Simulation summary

[r²SCAN] Cs2CaH4 (I4/mmm), at 300 K: cubic anharmonicity of the forces at classical thermal amplitudes as a percentage of the harmonic term = 24, percentage contribution of four-phonon processes to the scattering of heat-carrying phonons = 12, percent of lattice heat conduction due to interband phonon tunneling = 5
[r²SCAN] jadeite (NaAlSi2O6) (C2/c): highest polar longitudinal optical phonon frequency = 1185 cm^-1